cubic Sr3Ir4Sn4 (I-43m, No. 217) was studied in r²SCAN, where its strontium electric field gradient (V_zz) equals -13.6 ×10²¹ V/m², its Sr quadrupolar asymmetry parameter η_Q equals 0.00, its Sr quadrupolar coupling constant C_Q (absolute value) equals 100 MHz, its maximum strontium nuclear quadrupole resonance (NQR) frequency equals 16.7 MHz, its tin electric field gradient (V_zz) equals -20.8 ×10²¹ V/m² and its Sn quadrupolar asymmetry parameter η_Q equals 0.00. tetragonal MgNb3Ir4 (P4/mmm, No. 123) was studied in r²SCAN, where its magnesium electric field gradient (V_zz) equals -0.05 ×10²¹ V/m², its Mg quadrupolar asymmetry parameter η_Q equals 0.00, its Mg quadrupolar coupling constant C_Q (absolute value) equals 0.242 MHz and its maximum magnesium nuclear quadrupole resonance (NQR) frequency equals 0.073 MHz. Within r²SCAN, hexagonal Y4AuC2S (P-6m2, No. 187) is found to have a carbon electric field gradient (V_zz) of 0.49 ×10²¹ V/m², a C quadrupolar asymmetry parameter η_Q of 0.00, a sulfur electric field gradient (V_zz) of 1.71 ×10²¹ V/m², a S quadrupolar asymmetry parameter η_Q of 0.00, a S quadrupolar coupling constant C_Q (absolute value) of 2.87 MHz and a maximum sulfur nuclear quadrupole resonance (NQR) frequency of 1.43 MHz. CoFeTa4O12 (Cmmm) was studied in r²SCAN+U, where its cobalt electric field gradient (V_zz) equals -9.16 ×10²¹ V/m², its Co quadrupolar asymmetry parameter η_Q equals 0.18, its Co quadrupolar coupling constant C_Q (absolute value) equals 93.1 MHz, its maximum cobalt nuclear quadrupole resonance (NQR) frequency equals 19.9 MHz, its iron electric field gradient (V_zz) equals 17.2 ×10²¹ V/m² and its Fe quadrupolar asymmetry parameter η_Q equals 0.28. tetragonal CaCu4Si3 (P4/mmm, No. 123) was studied in r²SCAN, where its calcium electric field gradient (V_zz) equals 0.64 ×10²¹ V/m², its Ca quadrupolar asymmetry parameter η_Q equals 0.00, its Ca quadrupolar coupling constant C_Q (absolute value) equals 0.630 MHz, its maximum calcium nuclear quadrupole resonance (NQR) frequency equals 0.135 MHz, its copper electric field gradient (V_zz) equals 2.05 ×10²¹ V/m² and its Cu quadrupolar asymmetry parameter η_Q equals 0.22. In3Ga (Pmmn) was studied in r²SCAN, where its gallium electric field gradient (V_zz) equals 3.29 ×10²¹ V/m², its Ga quadrupolar asymmetry parameter η_Q equals 0.38, its Ga quadrupolar coupling constant C_Q (absolute value) equals 13.6 MHz and its maximum gallium nuclear quadrupole resonance (NQR) frequency equals 6.96 MHz. Within r²SCAN, orthorhombic FrSiH3 (Pnma, No. 62) is found to have a francium electric field gradient (V_zz) of -5.09 ×10²¹ V/m², a Fr quadrupolar asymmetry parameter η_Q of 0.60, a silicon electric field gradient (V_zz) of -6.23 ×10²¹ V/m² and a Si quadrupolar asymmetry parameter η_Q of 0.08. Sr2TiNbO6 (P4/mmm) was studied in r²SCAN+U, where its strontium electric field gradient (V_zz) equals 0.35 ×10²¹ V/m², its Sr quadrupolar asymmetry parameter η_Q equals 0.00, its Sr quadrupolar coupling constant C_Q (absolute value) equals 2.55 MHz, its maximum strontium nuclear quadrupole resonance (NQR) frequency equals 0.425 MHz, its titanium electric field gradient (V_zz) equals -1.20 ×10²¹ V/m² and its Ti quadrupolar asymmetry parameter η_Q equals 0.00. tetragonal ZrNi2P2 (I4/mmm, No. 139) was studied in r²SCAN, where its zirconium electric field gradient (V_zz) equals -2.20 ×10²¹ V/m², its Zr quadrupolar asymmetry parameter η_Q equals 0.00, its Zr quadrupolar coupling constant C_Q (absolute value) equals 9.38 MHz, its maximum zirconium nuclear quadrupole resonance (NQR) frequency equals 2.81 MHz, its nickel electric field gradient (V_zz) equals 1.60 ×10²¹ V/m² and its Ni quadrupolar asymmetry parameter η_Q equals 0.00. Within r²SCAN, tetragonal MnNiPtAl (I-4m2, No. 119) is found to have a manganese electric field gradient (V_zz) of -0.69 ×10²¹ V/m², a Mn quadrupolar asymmetry parameter η_Q of 0.00, a Mn quadrupolar coupling constant C_Q (absolute value) of 5.47 MHz, a maximum manganese nuclear quadrupole resonance (NQR) frequency of 1.64 MHz, a nickel electric field gradient (V_zz) of -2.83 ×10²¹ V/m² and a Ni quadrupolar asymmetry parameter η_Q of 0.00. orthorhombic BaPdBi2 (Cmmm, No. 65) was studied in r²SCAN+rVV10, where its barium electric field gradient (V_zz) equals 1.80 ×10²¹ V/m², its Ba quadrupolar asymmetry parameter η_Q equals 0.01, its Ba quadrupolar coupling constant C_Q (absolute value) equals 10.3 MHz, its maximum barium nuclear quadrupole resonance (NQR) frequency equals 5.13 MHz, its palladium electric field gradient (V_zz) equals 13.1 ×10²¹ V/m² and its Pd quadrupolar asymmetry parameter η_Q equals 0.18. Within r²SCAN, rhombohedral Ag6BrF7 (R3, No. 146) is found to have a bromine electric field gradient (V_zz) of -14.3 ×10²¹ V/m², a Br quadrupolar asymmetry parameter η_Q of 0.00, a Br quadrupolar coupling constant C_Q (absolute value) of 107 MHz and a maximum bromine nuclear quadrupole resonance (NQR) frequency of 53.5 MHz.